## Cu2BeSiS4 in I-42m, temperature: 600, carriers: electrons, doping: 19
AMSET, without screening, in r2SCAN with spin-orbit coupling results
electron mobility at 600 K (AMSET): 38 cm²/Vs
n-type Seebeck coefficient S (10¹⁹ cm⁻³, 600 K, AMSET): -422 μV K⁻¹
maximum n-type power factor at 600 K (AMSET): 23.7 μW/(cm K²)

## AgMg2InTe4 in I-42m
AMSET without the carriers' screening of phonons (r2SCAN's bands fitted to HSE06's, with spin-orbit coupling) results
electron mobility at 600 K (AMSET): 127 cm²/Vs
maximum n-type power factor at 600 K (AMSET): 4.9 μW/(cm K²)
n-type Seebeck coefficient S (10¹⁹ cm⁻³, 600 K, AMSET): -182 μV K⁻¹
maximum figure of merit zT under electron doping at 600 K using an assumed lattice thermal conductivity: 0.23
AMSET-calculated n-type mobility at 600 K along the axis with the second-highest mobility: 132 cm²/Vs
polar optical phonon scattering rate of electrons in the pure crystal at 600 K: 67.7 per ps

## tetragonal BaCu2O2 in I41/amd
AMSET without the carriers' screening of phonons (r2SCAN's bands fitted to HSE06's, with spin-orbit coupling) results
electron mobility at 600 K (AMSET): 12 cm²/Vs
maximum n-type power factor at 600 K (AMSET): 2.5 μW/(cm K²)
n-type Seebeck coefficient S (10¹⁹ cm⁻³, 600 K, AMSET): -282 μV K⁻¹
maximum figure of merit zT under electron doping at 600 K using an assumed lattice thermal conductivity: 0.13
AMSET-calculated n-type mobility at 600 K along the axis with the second-highest mobility: 15 cm²/Vs
polar optical phonon scattering rate of electrons in the pure crystal at 600 K: 350.5 per ps

## CaAg2GeS4 in P-42m, temperature: 600, carriers: electrons, doping: 19
AMSET, without screening, in r2SCAN with spin-orbit coupling results
electron mobility at 600 K (AMSET): 31 cm²/Vs
n-type Seebeck coefficient S (10¹⁹ cm⁻³, 600 K, AMSET): -306 μV K⁻¹
maximum n-type power factor at 600 K (AMSET): 6.3 μW/(cm K²)

## monoclinic lanthanum diphosphide (LaP2) in Cc
AMSET without the carriers' screening of phonons (r2SCAN's bands fitted to HSE06's, with spin-orbit coupling) results
electron mobility at 600 K (AMSET): 31 cm²/Vs
maximum n-type power factor at 600 K (AMSET): 8.2 μW/(cm K²)
n-type Seebeck coefficient S (10¹⁹ cm⁻³, 600 K, AMSET): -316 μV K⁻¹
maximum figure of merit zT under electron doping at 600 K using an assumed lattice thermal conductivity: 0.37
AMSET-calculated n-type mobility at 600 K along the axis with the second-highest mobility: 35 cm²/Vs
polar optical phonon scattering rate of electrons in the pure crystal at 600 K: 89.4 per ps

## SrCu2O2 in I41/amd, temperature: 600, carriers: electrons, doping: 19
AMSET, without screening, in r2SCAN+U with spin-orbit coupling results
electron mobility at 600 K (AMSET): 4 cm²/Vs
n-type Seebeck coefficient S (10¹⁹ cm⁻³, 600 K, AMSET): -409 μV K⁻¹
maximum n-type power factor at 600 K (AMSET): 4.4 μW/(cm K²)

## tetragonal ordered Mg0.5Cd0.5S in P-4m2
AMSET without the carriers' screening of phonons (r2SCAN's bands fitted to HSE06's, with spin-orbit coupling) results
electron mobility at 600 K (AMSET): 47 cm²/Vs
maximum n-type power factor at 600 K (AMSET): 2.9 μW/(cm K²)
n-type Seebeck coefficient S (10¹⁹ cm⁻³, 600 K, AMSET): -206 μV K⁻¹
maximum figure of merit zT under electron doping at 600 K using an assumed lattice thermal conductivity: 0.15
AMSET-calculated n-type mobility at 600 K along the axis with the second-highest mobility: 48 cm²/Vs
polar optical phonon scattering rate of electrons in the pure crystal at 600 K: 143.6 per ps

## tetragonal CuAl3As2Se2 in P-4m2
AMSET without the carriers' screening of phonons (r2SCAN's bands fitted to HSE06's, with spin-orbit coupling) results
electron mobility at 600 K (AMSET): 64 cm²/Vs
maximum n-type power factor at 600 K (AMSET): 24.8 μW/(cm K²)
n-type Seebeck coefficient S (10¹⁹ cm⁻³, 600 K, AMSET): -383 μV K⁻¹
maximum figure of merit zT under electron doping at 600 K using an assumed lattice thermal conductivity: 0.88
AMSET-calculated n-type mobility at 600 K along the axis with the second-highest mobility: 84 cm²/Vs
polar optical phonon scattering rate of electrons in the pure crystal at 600 K: 59.5 per ps

## monoclinic ordered SnTe0.25S0.75 in Pm, temperature: 600, bands: hse06, carriers: electrons, doping: 19
AMSET without the carriers' screening of phonons (r2SCAN's bands fitted to HSE06's, with spin-orbit coupling) results
electron mobility at 600 K (AMSET): 35 cm²/Vs
AMSET-calculated n-type mobility at 600 K along the axis with the second-highest mobility: 25 cm²/Vs
polar optical phonon (POP) fraction of intrinsic electron scattering at 600 K: 93 %
polar optical phonon scattering rate of electrons in the pure crystal at 600 K: 97.8 per ps
electron mobility at n = 10¹⁹ cm⁻³ and 600 K (AMSET): 32 cm²/Vs
n-type electrical conductivity from AMSET at a carrier density of 10¹⁹ cm⁻³ and T = 600 K: 52 S/cm

## monoclinic InSb3Se6 in P21/m
AMSET without the carriers' screening of phonons (r2SCAN's bands fitted to HSE06's, with spin-orbit coupling) results
electron mobility at 600 K (AMSET): 36 cm²/Vs
maximum n-type power factor at 600 K (AMSET): 5.0 μW/(cm K²)
n-type Seebeck coefficient S (10¹⁹ cm⁻³, 600 K, AMSET): -272 μV K⁻¹
maximum figure of merit zT under electron doping at 600 K using an assumed lattice thermal conductivity: 0.26
AMSET-calculated n-type mobility at 600 K along the axis with the second-highest mobility: 41 cm²/Vs
polar optical phonon scattering rate of electrons in the pure crystal at 600 K: 144.5 per ps

## monoclinic Ca2P2Se6 in P21/c
AMSET without the carriers' screening of phonons (r2SCAN's bands fitted to HSE06's, with spin-orbit coupling) results
electron mobility at 600 K (AMSET): 2 cm²/Vs
maximum n-type power factor at 600 K (AMSET): 4.5 μW/(cm K²)
n-type Seebeck coefficient S (10¹⁹ cm⁻³, 600 K, AMSET): -511 μV K⁻¹
maximum figure of merit zT under electron doping at 600 K using an assumed lattice thermal conductivity: 0.24
AMSET-calculated n-type mobility at 600 K along the axis with the second-highest mobility: 1 cm²/Vs
polar optical phonon scattering rate of electrons in the pure crystal at 600 K: 452.7 per ps

## cubic ordered Mg0.75Zn0.25Te in P-43m
AMSET without the carriers' screening of phonons (r2SCAN's bands fitted to HSE06's, with spin-orbit coupling) results
electron mobility at 600 K (AMSET): 76 cm²/Vs
maximum n-type power factor at 600 K (AMSET): 6.4 μW/(cm K²)
n-type Seebeck coefficient S (10¹⁹ cm⁻³, 600 K, AMSET): -238 μV K⁻¹
maximum figure of merit zT under electron doping at 600 K using an assumed lattice thermal conductivity: 0.30
AMSET-calculated n-type mobility at 600 K along the axis with the second-highest mobility: 76 cm²/Vs
polar optical phonon scattering rate of electrons in the pure crystal at 600 K: 96.9 per ps

## monoclinic Cd3O2S in Cc
AMSET without the carriers' screening of phonons (r2SCAN's bands fitted to HSE06's, with spin-orbit coupling) results
electron mobility at 600 K (AMSET): 114 cm²/Vs
maximum n-type power factor at 600 K (AMSET): 3.7 μW/(cm K²)
n-type Seebeck coefficient S (10¹⁹ cm⁻³, 600 K, AMSET): -163 μV K⁻¹
maximum figure of merit zT under electron doping at 600 K using an assumed lattice thermal conductivity: 0.19
AMSET-calculated n-type mobility at 600 K along the axis with the second-highest mobility: 114 cm²/Vs
polar optical phonon scattering rate of electrons in the pure crystal at 600 K: 78.4 per ps

## trigonal Pb2Bi2Te4Se in P-3m1
AMSET without the carriers' screening of phonons (r2SCAN's bands fitted to HSE06's, with spin-orbit coupling) results
electron mobility at 600 K (AMSET): 72 cm²/Vs
maximum n-type power factor at 600 K (AMSET): 27.7 μW/(cm K²)
n-type Seebeck coefficient S (10¹⁹ cm⁻³, 600 K, AMSET): -250 μV K⁻¹
maximum figure of merit zT under electron doping at 600 K using an assumed lattice thermal conductivity: 0.59
AMSET-calculated n-type mobility at 600 K along the axis with the second-highest mobility: 101 cm²/Vs
polar optical phonon scattering rate of electrons in the pure crystal at 600 K: 94.9 per ps

## rhombohedral K4ZnF6 in R-3c
AMSET without the carriers' screening of phonons (r2SCAN's bands fitted to HSE06's, with spin-orbit coupling) results
electron mobility at 600 K (AMSET): 4 cm²/Vs
maximum n-type power factor at 600 K (AMSET): 0.9 μW/(cm K²)
n-type Seebeck coefficient S (10¹⁹ cm⁻³, 600 K, AMSET): -298 μV K⁻¹
maximum figure of merit zT under electron doping at 600 K using an assumed lattice thermal conductivity: 0.05
AMSET-calculated n-type mobility at 600 K along the axis with the second-highest mobility: 4 cm²/Vs
polar optical phonon scattering rate of electrons in the pure crystal at 600 K: 831.0 per ps

## LiSbTeO6 in P-31c
AMSET without the carriers' screening of phonons (r2SCAN's bands fitted to HSE06's, with spin-orbit coupling) results
electron mobility at 600 K (AMSET): 11 cm²/Vs
maximum n-type power factor at 600 K (AMSET): 1.5 μW/(cm K²)
n-type Seebeck coefficient S (10¹⁹ cm⁻³, 600 K, AMSET): -257 μV K⁻¹
maximum figure of merit zT under electron doping at 600 K using an assumed lattice thermal conductivity: 0.08
AMSET-calculated n-type mobility at 600 K along the axis with the second-highest mobility: 12 cm²/Vs
polar optical phonon scattering rate of electrons in the pure crystal at 600 K: 356.5 per ps

## Na2AgSb in Cmcm
AMSET without the carriers' screening of phonons (r2SCAN's bands fitted to HSE06's, with spin-orbit coupling) results
electron mobility at 600 K (AMSET): 34 cm²/Vs
maximum n-type power factor at 600 K (AMSET): 18.3 μW/(cm K²)
n-type Seebeck coefficient S (10¹⁹ cm⁻³, 600 K, AMSET): -371 μV K⁻¹
maximum figure of merit zT under electron doping at 600 K using an assumed lattice thermal conductivity: 0.66
AMSET-calculated n-type mobility at 600 K along the axis with the second-highest mobility: 34 cm²/Vs
polar optical phonon scattering rate of electrons in the pure crystal at 600 K: 124.0 per ps

## monoclinic In2Te2S in Cc, temperature: 600, bands: hse06, carriers: electrons, doping: 19
AMSET without the carriers' screening of phonons (r2SCAN's bands fitted to HSE06's, with spin-orbit coupling) results
electron mobility at 600 K (AMSET): 76 cm²/Vs
AMSET-calculated n-type mobility at 600 K along the axis with the second-highest mobility: 73 cm²/Vs
polar optical phonon (POP) fraction of intrinsic electron scattering at 600 K: 96 %
polar optical phonon scattering rate of electrons in the pure crystal at 600 K: 98.7 per ps
electron mobility at n = 10¹⁹ cm⁻³ and 600 K (AMSET): 61 cm²/Vs
n-type electrical conductivity from AMSET at a carrier density of 10¹⁹ cm⁻³ and T = 600 K: 97 S/cm

## kesterite CZGeS, temperature: 600, bands: hse06, carriers: electrons, doping: 19
AMSET without the carriers' screening of phonons (r2SCAN's bands fitted to HSE06's, with spin-orbit coupling) results
electron mobility at 600 K (AMSET): 148 cm²/Vs
AMSET-calculated n-type mobility at 600 K along the axis with the second-highest mobility: 143 cm²/Vs
polar optical phonon (POP) fraction of intrinsic electron scattering at 600 K: 92 %
polar optical phonon scattering rate of electrons in the pure crystal at 600 K: 40.9 per ps
electron mobility at n = 10¹⁹ cm⁻³ and 600 K (AMSET): 93 cm²/Vs
n-type electrical conductivity from AMSET at a carrier density of 10¹⁹ cm⁻³ and T = 600 K: 148 S/cm

## Ca3Bi2Te6 in R-3m
AMSET without the carriers' screening of phonons (r2SCAN's bands fitted to HSE06's, with spin-orbit coupling) results
electron mobility at 600 K (AMSET): 31 cm²/Vs
maximum n-type power factor at 600 K (AMSET): 2.9 μW/(cm K²)
n-type Seebeck coefficient S (10¹⁹ cm⁻³, 600 K, AMSET): -205 μV K⁻¹
maximum figure of merit zT under electron doping at 600 K using an assumed lattice thermal conductivity: 0.12
AMSET-calculated n-type mobility at 600 K along the axis with the second-highest mobility: 45 cm²/Vs
polar optical phonon scattering rate of electrons in the pure crystal at 600 K: 168.2 per ps

## cubic dilithium tungstate (Li2WO4) in Fd-3m, temperature: 600, bands: hse06, carriers: electrons, doping: 19
AMSET without the carriers' screening of phonons (r2SCAN's bands fitted to HSE06's, with spin-orbit coupling) results
electron mobility at 600 K (AMSET): 1 cm²/Vs
AMSET-calculated n-type mobility at 600 K along the axis with the second-highest mobility: 1 cm²/Vs
polar optical phonon (POP) fraction of intrinsic electron scattering at 600 K: 97 %
polar optical phonon scattering rate of electrons in the pure crystal at 600 K: 514.6 per ps
electron mobility at n = 10¹⁹ cm⁻³ and 600 K (AMSET): 1 cm²/Vs
n-type electrical conductivity from AMSET at a carrier density of 10¹⁹ cm⁻³ and T = 600 K: 1 S/cm